HZO (Pc, no. 7), vacancy on the oxygen sublattice neighboring a carbon-on-oxygen substitution (VO–CO), polar orthorhombic polymorph, Hf/Zr ordered on alternate (001) planes, net charge -2, on O sites with coordination shells [2 Hf at 2.13–2.25 Å + 2 Zr at 2.13–2.26 Å] and [2 Hf at 2.12–2.24 Å + 2 Zr at 2.15–2.26 Å] / r2SCAN meta-GGA (remark: such values missed their lab check, which had only other elements) / initial-state Zr 3d core-level binding energy shift relative to the pristine crystal for an atom 1.7 Å from the defect center: -1.42 eV / initial-state Zr 3d core-level binding energy shift relative to the pristine crystal for an atom 1.8 Å from the defect center: -1.57 eV / initial-state Hf 4f core-level binding-energy shift relative to the perfect crystal (single atom 3.0 Å from the defect center, lower value of the 2 inequivalent sites at that distance): -0.74 eV / initial-state Hf 4f core-level binding energy shift relative to the pristine crystal for an atom 3.0 Å from the defect center (higher value of 2 inequivalent site types at that distance): -0.66 eV / initial-state Hf 4f core-level binding-energy shift relative to the perfect crystal (single atom 3.1 Å from the defect center, lower value of the 2 inequivalent sites at that distance): -0.83 eV / initial-state Hf 4f core-level binding energy shift relative to the pristine crystal for an atom 3.1 Å from the defect center (higher value of 2 inequivalent site types at that distance): -0.47 eV
m-zirconium dioxide, nitrogen interstitial (N$_{i}$), in the q = +3 charge state / r2SCAN meta-GGA (remark: such values missed their lab check, which had only other elements) / initial-state Zr 3d core-level binding energy shift relative to the pristine crystal for an atom 2.5 Å from the defect center: 0.52 eV / initial-state Zr 3d core-level binding energy shift relative to the pristine crystal for an atom 2.7 Å from the defect center: 0.84 eV / ΔE$_{B}$(Zr 3d) relative to the perfect crystal (initial state, mean of 2 atoms 3.0 Å from the defect centre): 0.63 eV / initial-state Zr 3d core-level binding energy shift relative to the pristine crystal for an atom 3.3 Å from the defect center: 0.73 eV